Calculations on an In atom (with a share of the trapped electrons; neighbours O at 2.09, 2.19, 2.21 and 2.57 Å; nearest metal In at 2.74 Å; 1.56 Å from the defect) at an O vacancy holding one H (charge -1; as H on metal; the missing O was bonded to 2 In and 1 Ga; nearest metals In at 1.6 Å, In at 2.0 Å, In at 2.9 Å, In at 3.5 Å and Ga at 3.5 Å) in reduced-density amorphous InGaZnO$_4$ (ρ = 5.24 g cm⁻³) with DFT (r2SCAN) (remark: a learned potential made the glass; metals trap two of the electrons, and in HSE06 such forms are almost never as stable as charge +1) yield a gain ΔN$_s$ in sphere-integrated s-state occupation, referenced to the same atom in the defect-free system of 0.12.